At the r²SCAN+rVV10 level, Pb₂BiTaO₆ (Amm2, no. 38) shows a hole conductivity effective mass (directional harmonic mean) of 0.619 m0.
According to AM05, fluorite TiO2 (Fm-3m) has a hole conductivity effective mass (directional harmonic mean) of 0.572 m0. Measurements on TiO2 (anatase, I41/amd) find a hole mass of 0.8 m_e.
At the PBE+D3(BJ) level, MgCdZn₂Te₄ (Cm, no. 8) ((001)-plane biaxial strain: +1.5%) shows a hole conductivity effective mass (directional harmonic mean) of 0.242 m0, an energy relative to the unstrained structure of 2.239 meV atom⁻¹ and a mean in-plane stress σ∥ (positive = tensile) of 0.798 GPa.
According to DFT (LDA), Ba₂BiTaO₆ (I4/m, no. 87) (at the lattice parameters of Sr₂BiTaO₆) has a hole conductivity effective mass (directional harmonic mean) of 0.393 m0.
At the DFT-PBE level, InAl₂Sb₃ (Cm, no. 8) shows a hole conductivity effective mass (directional harmonic mean) of 0.147 m0.
At the DFT-PBEsol level, CaPbZrTiO₆ (Pmm2, no. 25) shows a hole conductivity effective mass (directional harmonic mean) of 0.535 m0, a G_VRH of 38.05 GPa and a VRH Young's modulus of 102.4 GPa.
At the PBE+D3(BJ) level, In₂GaAlAs₂P₂ (Pmm2, no. 25) (sheared by +3% between the [100] and [010] axes) shows a hole conductivity effective mass (directional harmonic mean) of 0.170 m0.
According to GLLB-SC, SiGe (C2/m, no. 12) ((100)-plane biaxial strain: +1.5%) has a hole conductivity effective mass (directional harmonic mean) of 0.136 m0.
At the DFT-r2SCAN level, Li₂BiSbO₄ (Pmma, no. 51) shows a hole conductivity effective mass (directional harmonic mean) of 0.580 m0.
According to revTPSS, Sb2Se3 (Pnma) has a hole conductivity effective mass (directional harmonic mean) of 0.434 m0.
According to GLLB-SC, a nanosheet of PbTiBr₆ (uniaxially strained by +1.6% along a shortest lattice vector) has a hole conductivity effective mass (directional harmonic mean) of 1.184 m0.
At the DFT-PBE level, Ge₃Si₃N₈ (R3, no. 146) (remark: doubtful) shows a hole conductivity effective mass (directional harmonic mean) of 1.528 m0.
At the DFT-PBEsol level, MgZnPI (P3m1, no. 156) shows a hole conductivity effective mass (directional harmonic mean) of 0.506 m0.
According to DFT (LDA), Mg3SSe2 (P3m1) has a hole conductivity effective mass (directional harmonic mean) of 0.525 m0.
According to SCAN, CsScF₄ (I4̄m2, no. 119) has a hole conductivity effective mass (directional harmonic mean) of 5.234 m0.
At the DFT-PBE level, CaSnF6 (R-3) (remark: doubtful) shows a hole conductivity effective mass (directional harmonic mean) of 6.541 m0.
At the rev-vdW-DF2 level, Sn₂BiTaO₆ (Pmm2, no. 25) (remark: doubtful) shows a hole conductivity effective mass (directional harmonic mean) of 2.090 m0.
According to DFT (LDA), Ga6AlP2As5 (R3m) (-1% uniaxial strain along [0001]) has a hole conductivity effective mass (directional harmonic mean) of 0.131 m0.
At the DFT-PBE level, PbCdS₂ (R3m, no. 160) (pressure: 4 GPa) shows a hole conductivity effective mass (directional harmonic mean) of 0.794 m0.
According to TPSS, lanthanum scandate (LaScO₃) (P3m1, no. 156) has a hole conductivity effective mass (directional harmonic mean) of 1.910 m0.
According to DFT-r2SCAN, SrCaHf₂O₆ (I4̄2m, no. 121) (remark: doubtful) has a hole conductivity effective mass (directional harmonic mean) of 0.925 m0.
At the DFT-PBEsol level, ScInAlN₃ (Imm2, no. 44) shows a hole conductivity effective mass (directional harmonic mean) of 0.527 m0.
At the DFT-PBEsol level, Y₇GaN₈ (P6̄m2, no. 187) shows a hole conductivity effective mass (directional harmonic mean) of 0.318 m0.
At the GLLB-SC level, CdZn2Te3 (C2221) (+2.25% biaxial strain in the (100) plane, other dimensions held) shows a hole conductivity effective mass (directional harmonic mean) of 0.229 m0.